First-principles data

- 3C-silicon carbide, substitutional Er impurity at the C site, charge +3, Er relaxed off the site, like an interstitial beside a vacancy, no free-carrier scattering, 1e20 defects/cm³: r²SCAN + T-matrix and Boltzmann transport (remark: this method missed its lab check on dopants that give free carriers; the defect's scattering is probably a little low; may not be converged in the phonon mesh) lattice thermal conductivity at 300 K (with only the defect's force-constant change) 196 W/(m K)